Simulation summary

r²SCAN + transition-state theory with r²SCAN vibrations gives NiSi (nickel monosilicide) (Pnma) (exactly stoichiometric) (remark: this method missed its lab check on diffusion in compounds; a lower path may exist) a local Arrhenius slope at 300 °C, as an activation energy, of the net-transport (not tracer) diffusivity of Ni in the a direction of 3.39 eV, a log10 D_Ni (cm²/s) at 100 °C, ∥ a, net transport, not tracer of -46.2, a log10 D_Ni (cm²/s) at 300 °C, ∥ a, net transport, not tracer of -30.2, a log10 D_Ni (cm²/s) at 400 °C, ∥ a, net transport, not tracer of -25.8, a frequency factor D_0 for net Ni transport along a (not the tracer value) of 0.4 cm²/s and an activation volume for net-transport (non-tracer) diffusion of Ni along the a axis of 0.80 atomic volumes.

RPBE + transition-state theory with r²SCAN vibrations gives Ni5Al3 (Cmmm) (0.2 at.% off stoichiometry on the Ni-rich side, lattice constants a < b) (remark: the same calculation in r2SCAN missed its lab check on diffusion in compounds; a lower path may exist) a local Arrhenius slope at 300 °C, as an activation energy, of the net-transport (not tracer) diffusivity of Ni in the b direction of 2.29 eV, a log10 of the mass-transport (non-tracer) diffusion coefficient of Ni along the b axis in cm²/s at 100 °C of -31.8, a log10 of the mass-transport (non-tracer) diffusion coefficient of Ni along the b axis in cm²/s at 300 °C of -21.0 and a log10 of the mass-transport (non-tracer) diffusion coefficient of Ni along the b axis in cm²/s at 400 °C of -18.0.